{"compound": "TeO3(10-11) (R-3c)/Si(111) (Fd-3m) heterojunction", "method": "r²SCAN+rVV10 with HSE06 band edges", "VBO (TeO3 relative to Si) [eV]": -2.53, "CBO (TeO3 relative to Si) [eV]": -0.50}
{"compound": "InGaAs2(100) (P-4m2) [zincblende (110)]/CuAlTe2(110) (I-42d) junction", "method": "r²SCAN+rVV10", "interface separation work (W_sep) [J/m^2]": 1.25, "distance between the closest film and substrate atoms [Å]": 2.34, "interfacial dipole [eV]": 0.04}
{"compound": "SrZn2P2(0001) (P-3m1)/CaMg2Sb2(0001) (P-3m1) junction", "method": "r²SCAN+rVV10", "interface separation energy [J/m^2]": 0.86, "shortest nearest-neighbor distance across the interface [Å]": 2.68, "interfacial dipole [eV]": 0.61}
{"compound": "CdTe(100) (F-43m)/CaHI(001) (P4/nmm) junction", "method": "r²SCAN+rVV10", "interface separation energy [J/m^2]": 0.19, "shortest nearest-neighbor distance across the interface [Å]": 3.41, "interfacial dipole [eV]": 0.26}